orthorhombic CrCoP(001) surface [Pnma], film 13.1 angstroms in thickness by vdW-DF-C09 → density of states within about 0.2 eV of the Fermi level 0.974 states/eV per atom, spin polarisation near the Fermi level 14.19 %, largest spin moment on one atom 2.800 μB
monoclinic Sc3Ir6Al2Ga19 [C2], two dopants in close proximity by HSE (remark: doubtful: it includes the strain energy of another functional's geometry) → interaction energy of the pair (negative for attraction) -0.265 eV
monoclinic Sn4AsTe2S [P2/m] by HSEsol → density of states within about 0.4 eV of the Fermi level 0.332 states/eV per atom
hexagonal InAl2C [P6_3/mmc], substitutional zinc on the indium site, 1 out of 8 by LDA → density of states within about 0.4 eV of the Fermi level 0.187 states/eV per atom
NbRu5Al4 [P4/mmm] by GGA-PBEsol → density of states within about 0.2 eV of the Fermi level 0.610 states/eV per atom, shear modulus (Hill average) 112.9 GPa, Young's modulus (Hill average) 289.9 GPa, elastic constant C11 360.2 GPa, elastic constant C12 151.7 GPa, elastic constant C13 155.3 GPa
tetragonal Y5PdTe4(110) surface [I4/m], film 13.4 angstroms in thickness by GGA-PBEsol → density of states within about 0.2 eV of the Fermi level 0.772 states/eV per atom
Co4NiCu [R3], Rh substituting for Co (next to 6 Co, 3 Cu and 3 Ni), 1 in 16 by r²SCAN → substitution energy -0.04 eV
rhombohedral Ta6C3N [R3], substitutional boron on the carbon site (site 3 of 3), 1 out of 12 by rev-vdW-DF2 → density of states within about 0.4 eV of the Fermi level 0.396 states/eV per atom
trigonal HfV8W3 [P3m1] by HSE → density of states within about 0.4 eV of the Fermi level 0.416 states/eV per atom
LaTe2S, neutral tellurium vacancy in a sheet, calculated in a cell of 32 atoms by GGA-PBEsol → density of states within about 0.4 eV of the Fermi level 0.165 states/eV per atom
monoclinic Ta3NbSe3S3 [Pm] by GGA-PBEsol → energy of formation -0.98 eV per atom
Pd2InSb [P-6m2], Si substituting for Sb, 1 in 8 by LDA → density of states within about 0.4 eV of the Fermi level 0.483 states/eV per atom